First-principles data

| Formula | Symmetry | System | Functional | Remark | Voronoi spin population of the atom [electrons] |
|---|---|---|---|---|---|
| monoclinic HfO<sub>2</sub> | P2<sub>1</sub>/c, no. 14 | O<sub>i</sub>-Ti<sub>Hf</sub> complex, charge -1, spin 1/2, about C1 symmetry, nucleus: Ti with 7 O at 1.86 to 2.52 Å, part of the defect, 3.61 Å from the atom with the most spin | PBEsol on HSE06 geometries | this charge is never the stable one | -0.001 |